First-principles data

compound, space group, functional, remark, formation energy from the elements [eV/atom]
FrTl2NbSe2S2, Fmm2, r²SCAN, -, -0.98
rhombohedral GeORu2, R3m, WC, -, -0.16
tetragonal AuPd2Sc3, P4/mmm, LDA, -, -0.88
orthorhombic C3Ti2W, Amm2, r²SCAN, -, -0.21
monoclinic LiNa2SSe3Ta, Cm, SCAN, doubtful: it includes the strain energy of another functional's geometry, -1.16
monoclinic Ag3Br5Na2, C2/m, r²SCAN, -, -1.08
trigonal C4NbSi2Ta, P3m1, rVV10, doubtful: it includes the strain energy of another functional's geometry, 0.02
monoclinic ordered AlSb0.6As0.4, Cm, BEEF-vdW, -, -0.26
tetragonal ordered Ga0.4Al0.6P, I-4m2, LDA, -, -0.53
LaRuP, P4/nmm, r²SCAN, -, -1.12
orthorhombic PbS2 (lead(IV) sulfide), Pbcn, rev-vdW-DF2, doubtful: it includes the strain energy of another functional's geometry, -0.39
MoCuZn, P4mm, GGA-PBEsol, -, 0.11
RaGa2H6, R3m, r2SCAN+D3(BJ), -, -0.15
monoclinic Nb2O12Sc5, C2/m, GGA-PBEsol, -, -3.25
VIr3, Pm-3m, LDA, -, -0.49
hexagonal B2STa3, P63/mmc, r²SCAN, -, -0.85
TaNbMo2C3, R3m, PET-MAD-S 1.6 (machine-learned potential), -, -0.32
rhombohedral BePbSSe, R3m, GGA-PBEsol, -, -0.45
tetragonal AgCa3CuMg, I4/mmm, AM05, doubtful: it includes the strain energy of another functional's geometry, -0.09
tetragonal Cd4S2SeTe, I-42m, GGA-PBEsol, -, -0.54
Ti2CuAl3, Cmmm, HSE06, -, -0.43
tetragonal FK2O3Sb, I4mm, HSE06, -, -1.86
rhombohedral BeCdMg2S4, R3m, PET-OMat-S (machine-learned potential), -, -1.05
monoclinic AlF6Pd, C2/m, SevenNet-l3i5 (machine-learned potential), doubtful: it includes the strain energy of another functional's geometry, -2.32
tetragonal AgGaPt2, P4/mmm, r²SCAN, -, -0.43
tetragonal Al2Ti2Zr, P4/mbm, vdW-DF2, -, -0.33
tetragonal CaCuN, P42/mmc, r²SCAN, -, -0.67
Ti2CuSn, P4/mmm, r²SCAN, -, -0.25
orthorhombic Al3CoFe5Si3, Imm2, TM, doubtful: it includes the strain energy of another functional's geometry, -0.58
Sc3Zr, P4/mmm, r2SCAN-L, -, 0.03
monoclinic Hf2S5SeZr, Cm, r²SCAN, -, -1.72
orthorhombic CoCuPt2, Pmmm, HSE06, -, -0.39